Calculated properties

At the r²SCAN level, a Ga atom (bonded to 5 O; 2.62 Å from the defect) at interstitial H (charge +1; as a hydroxyl; nearest metals Ga at 2.5 Å, In at 2.6 Å, Ga at 2.6 Å, Ga at 2.7 Å and In at 2.8 Å) in amorphous In-Ga-O with In:Ga = 1:5 (remark: not checked against measurements; a learned potential made the glass; without the cell's charged background, about 0.2 eV higher per unit of positive charge; with the core hole its sign may differ) shows an initial-state gallium 1s core-electron binding energy minus its mean value in the film without defects of 0.62 eV and an initial-state contribution to the Ga 1s binding energy shift, referenced to the same atom with no defect present of 0.46 eV. According to r²SCAN, a Ga atom (bonded to 4 O; 3.61 Å from the defect) at an O vacancy (charge +2; the missing O was bonded to 2 Ga and 1 Zn; nearest metals Zn at 2.6 Å, Zn at 3.0 Å, Ga at 3.1 Å, Ga at 3.2 Å and Ga at 3.6 Å) in amorphous Ga-Zn-O with Ga:Zn = 2:1 (remark: not checked against measurements; a learned potential made the glass; without the cell's charged background, about 0.2 eV higher per unit of positive charge; with the core hole its sign may differ) has an initial-state gallium 1s core-electron binding energy minus its mean value in the film without defects of 0.01 eV and an initial-state contribution to the Ga 1s binding energy shift, referenced to the same atom with no defect present of 0.20 eV. At the r²SCAN level, a Ga atom (bonded to 4 O; to 5 O without the defect; 2.56 Å from the defect) at an O vacancy (charge +2; the missing O was bonded to 3 In and 1 Ga; nearest metals In at 2.4 Å, In at 2.4 Å, In at 2.5 Å, Ga at 2.6 Å and Ga at 2.6 Å) in amorphous oxide with a metal composition of In:Ga:Zn = 2:3:1 (remark: not checked against measurements; a learned potential made the glass; includes a lasting rearrangement of the glass; without the cell's charged background, about 0.2 eV higher per unit of positive charge; with the core hole its sign may differ) shows an initial-state gallium 1s core-electron binding energy minus its mean value in the film without defects of -0.01 eV and an initial-state contribution to the Ga 1s binding energy shift, referenced to the same atom with no defect present of 0.07 eV. According to r²SCAN, a Ga atom (bonded to 5 O; 3.97 Å from the defect) at an O vacancy holding two H (charge +2; as one H on metal and a hydroxyl; the missing O was bonded to 2 Ga and 1 Zn; nearest metals Ga at 1.5 Å, Zn at 2.4 Å, Ga at 2.5 Å, Zn at 3.1 Å and Zn at 3.3 Å) in amorphous Ga-Zn oxide (Ga:Zn = 1:1) (remark: not checked against measurements; a learned potential made the glass; without the cell's charged background, about 0.2 eV higher per unit of positive charge; with the core hole its sign may differ) has an initial-state gallium 1s core-electron binding energy minus its mean value in the film without defects of 0.15 eV and an initial-state contribution to the Ga 1s binding energy shift, referenced to the same atom with no defect present of 0.06 eV. At the r²SCAN level, a Ga atom (bonded to 4 O; 3.08 Å from the defect) at interstitial H (charge +1; as a hydroxyl; nearest metals In at 2.4 Å, In at 2.4 Å, In at 3.0 Å, Ga at 3.1 Å and Ga at 3.1 Å) in amorphous In-Ga-O with In:Ga = 2:1 (remark: not checked against measurements; a learned potential made the glass; without the cell's charged background, about 0.2 eV higher per unit of positive charge; with the core hole its sign may differ) shows an initial-state gallium 1s core-electron binding energy minus its mean value in the film without defects of 0.16 eV and an initial-state contribution to the Ga 1s binding energy shift, referenced to the same atom with no defect present of -0.13 eV. According to r²SCAN, a Ga atom (bonded to 5 O; to 4 O without the defect; 2.81 Å from the defect) at interstitial H (charge +1; as a hydroxyl; nearest metals Ga at 2.3 Å, Ga at 2.8 Å, Ga at 2.9 Å, Zn at 2.9 Å and Ga at 3.1 Å) in amorphous Ga-Zn-O with Ga:Zn = 5:1 (remark: not checked against measurements; a learned potential made the glass; without the cell's charged background, about 0.2 eV higher per unit of positive charge; with the core hole its sign may differ) has an initial-state gallium 1s core-electron binding energy minus its mean value in the film without defects of -0.15 eV and an initial-state contribution to the Ga 1s binding energy shift, referenced to the same atom with no defect present of 0.03 eV. According to r²SCAN, a Ga atom (bonded to 5 O; 3.87 Å from the defect) at an O vacancy holding two H (charge 0; as two H on metals; the missing O was bonded to 1 In, 1 Ga and 2 Zn; nearest metals Zn at 1.9 Å, Zn at 2.0 Å, In at 2.2 Å, Ga at 2.3 Å and Ga at 3.6 Å) in amorphous In-Ga-Zn oxide (In:Ga:Zn = 1:4:1) (remark: not checked against measurements; a learned potential made the glass; includes a lasting rearrangement of the glass; with the core hole its sign may differ) has an initial-state gallium 1s core-electron binding energy minus its mean value in the film without defects of 0.10 eV and an initial-state contribution to the Ga 1s binding energy shift, referenced to the same atom with no defect present of 0.24 eV. At the r²SCAN level, a Ga atom (bonded to 4 O; 2.90 Å from the defect) at an O vacancy holding one H (charge +1; as H on metal; the missing O was bonded to 4 In; nearest metals In at 2.2 Å, In at 2.4 Å, In at 2.6 Å, In at 2.7 Å and Ga at 2.9 Å) in amorphous In-Ga-O with In:Ga = 3:1 (remark: not checked against measurements; a learned potential made the glass; without the cell's charged background, about 0.2 eV higher per unit of positive charge; with the core hole its sign may differ) shows an initial-state gallium 1s core-electron binding energy minus its mean value in the film without defects of 0.14 eV and an initial-state contribution to the Ga 1s binding energy shift, referenced to the same atom with no defect present of -0.03 eV.